Computed values

## initially bare W(110), after adsorbing 3.5 I per nm², reaction I(g) → I(surface), 0.85 nm² cell
rev-vdW-DF2//r²SCAN+rVV10 results
remark: r2SCAN+rVV10 missed its lab check
average reaction energy from zero to this coverage: -3.60 eV

## S-covered Si(100) at 1.7 S atoms/nm², starting from the clean p(2×2) buckled-dimer surface, reaction 1/2 S2(g) → S(surface), cell area 1.18 nm²
RPBE//r²SCAN+rVV10 results
remark: r2SCAN+rVV10 missed its lab check on metals
average reaction energy from zero to this coverage: -2.04 eV
average ΔE of reaction over the coverage range from 0.8 per nm² to the present coverage: -2.03 eV